First-principles data

According to DFT-PBEsol, the band of the bend of SiH bonded to three Si (2 modes per cell) at the reacting site before the step Si-H* + HfCl4 → Si-HfCl3* + HCl on Si(110):H with one H on every atop site (slab model with a cell area of 1.3 nm²) (remark: not checked against measurements; rough, from few k-points) has an infrared band strength per cell, summed over the two in-plane axes of 520 km/mol. According to DFT-PBEsol, the band of the wag of CH2 bonded to two C (one mode per cell) at the reacting site after the step O-H* + Si(nPr)Cl3 → O-Si(nPr)Cl2* + HCl on α-cristobalite SiO2(101) with 4.9 single silanols per nm² (1.6 nm² cell) (remark: not checked against measurements; the product may have lower forms) has an IR intensity per cell from the dynamic dipole normal to the surface of 0.2 km/mol.